First-principles data

Compound  Case  Method  Remark  Sole stable charge state within the Si0.25Ge0.75 band gap [e]
Ge dangling bond (backed by two Si and one Ge) with added H near the interface of SiO2 on relaxed Si0.25Ge0.75(001)  Si0.25Ge0.75 side of interface 1, d = 0.9 Å  DFT (r2SCAN)  one site in one model; shallow levels aren't counted; a lower structure may be missing  0.00